Simulation summary

Task: estimate the r2SCAN+rVV10 on r2SCAN geometries result for cleavage through a sheet of Ga on Cu sites in the (100) plane of Cu (space group Fm-3m) (3.92 Ga per nm² or 1 per 4 primitive cells of the plane, neutral cell, cut between atomic planes 1.79 Å apart) (remark: not checked against measurements).
Answer: rigid ΔW_sep per Ga atom (doped minus pure crystal) -0.44 eV, ideal cleavage strength (rigid separation, estimated at the opening where the r2SCAN stress peaks) 23.4 GPa and relative change in cohesive strength vs. the pure crystal (estimated at the r2SCAN peak-stress separation) -7.5 %